Crystal; System; Method; Remark; Result
amorphous In-Ga-Zn-O (In:Ga:Zn = 2:1:2); "In atom (neighbours O at 2.10, 2.15, 2.17, 2.20, 2.23 and 2.24 Å; nearest metal Zn at 3.04 Å), melt-quench model no. 5, without defects"; LAK ΔSCF on r2SCAN geometries; "not checked against measurements; a learned potential made the glass"; core-level In 3d binding-energy shift (relative to its element's mean in the defect-free film) -0.15 eV
ScF3(100) at its fivefold site; reaction Sc(CF3COO)3* → Sc vacancy + Sc(CF3COO)3(g) at a top Sc atom (originally bonded to 5 F), 1.62 nm² cell; RPBE//r2SCAN+rVV10; "not checked against measurements; a state may be metastable; includes a rearrangement of the surface; the vacancy's form may be peculiar to r2SCAN+rVV10"; desorption energy of the etch product 3.16 eV
RhCl3 adsorbed on NH-precovered Rh(111) with 7.9 NH per nm²; in-plane cell area 1.01 nm²; optB88-vdW//rev-vdW-DF2; "the same calculation in rev-vdW-DF2 missed its lab check on clean surfaces; an adsorbed state may be short-lived; it may split as it lands"; change in adsorption energy from the clean surface (positive if weaker) 1.03 eV
AlN(000-1) with adsorbed H; reaction GaCH3(g) + H* → GaH(CH3)* (insertion in a surface bond) at a surface N atom, H on 3 of every 4 surface atoms, 1.00 nm² slab cell; ωB97M-V//r2SCAN+rVV10; not checked against measurements; "adsorption energy before reaction (negative if bound) -1.17 eV; reaction energy (from the separated reactants to the product) -1.42 eV"
Ga–O cleavage reaction Ga(OH)2(H2O)–OSi(OH)3 + HF + H3O⁺ in water (gallium silicate cluster model); pathway with the new ligand coordinating to the metal first, 3 additional explicit waters, preformed etchant complex at 1 mol/L; PBE0-D3(BJ)/SMD//B3LYP-D4; "this method missed its lab check; includes the metal's uptake of water; the metal may hold too few waters; forms with a further bridge, which can be much lower, were left out"; "Gibbs energy of the reactant complex relative to the separated reactants (25 °C) -36.1 kJ/mol; Gibbs energy of the second transition state relative to the separated reactants (H transfer, 25 °C) -29.4 kJ/mol; Gibbs energy of the second intermediate relative to the separated reactants (with the bond whole and a new group other than water on the metal, 25 °C) -35.9 kJ/mol; Gibbs energy of the third transition state relative to the separated reactants (Ga-O breaks, 25 °C) -15.8 kJ/mol"
vapor-phase ligand metathesis of Ti(CH3)Cl3 with AlI3 giving Ti(CH3)Cl2I and AlClI2; -; collision-limit rate theory on PBE0-D3(BJ)//ωB97X-D3(BJ); "not checked against measurements; no saddle was found, and the real rate may be far lower"; "log10 of an upper bound on the rate constant in cm³ molecule⁻¹ s⁻¹ (100 °C, high-pressure limit) -9.9; log10 of an upper bound on the rate constant in cm³ molecule⁻¹ s⁻¹ (200 °C, high-pressure limit) -9.8; log10 of an upper bound on the rate constant in cm³ molecule⁻¹ s⁻¹ (300 °C, high-pressure limit) -9.7; log10 of an upper bound on the rate constant in cm³ molecule⁻¹ s⁻¹ (400 °C, high-pressure limit) -9.7"
H loss from cyclo[CCHCH2CHCCHCH2CH]* to the surface, giving cyclo[CCCH2CHCCHCH2CH]* + H*, on Pt(111); -; r2SCAN+rVV10//rev-vdW-DF2; not checked against measurements; reaction energy (each species adsorbed separately) 0.05 eV
gas-phase proton-transfer reaction Sn(CH3)3Cl + HCl → Sn(CH3)2Cl2 + CH4; -; PW6B95-D3(BJ)//ωB97X-D3(BJ); the same calculation in ωB97M-V missed its lab check on activation energies; activation enthalpy at 298 K (from separated reactants, singlet path) 77.3 kJ/mol
Si dangling bond with two Si and one O back bonds near the Si(001)/SiO2 interface; 1.2 Å into the Si from interface 1, total charge 0, reaction: Si-F + H2O → Si-OH + HF; HISS; "one path at one site in one model; an end point may not be fully relaxed; not checked against measurements"; "forward barrier 1.68 eV; reverse barrier 1.21 eV; reaction energy (final less initial state) 0.47 eV"
fluorine substituting for oxygen in amorphous indium zinc oxide with In:Zn = 1:3; charge +1, as a fluoride ion, with F bonded to Zn at 2.01 Å, In at 2.13 Å, Zn at 2.17 Å; DFT (r2SCAN); a learned potential made the glass; "highest harmonic wavenumber of the defect's atoms, with the host held 420 cm-1; Bader charge of that F -0.79 e"
perovskite CaTiO3 with 2 K for Ca and 2 Ta for Ti in 8 formula units; one quasi-random cell, stress-free, space group Cc; r2SCAN+rVV10; not checked against measurements; "share of O in the valence band edge 0.96; share of Ti in the conduction band edge 0.82; share of Ta in the conduction band edge 0.12"
ClF3 on pristine cubic (bixbyite) Y2O3(111); coverage 0.52 per nm², reacted: split into F2Cl (on Y) and F (on Y), 1 Cl-F bond opened; r2SCAN+rVV10; the gap nearly closes, so it's sensitive to the cell and method; "net Bader charge on the adsorbate's original atoms -1.74 e; vacuum level shift on adsorption 0.57 eV; magnitude of the adsorbate's Hirshfeld spin moment 0.00 μB"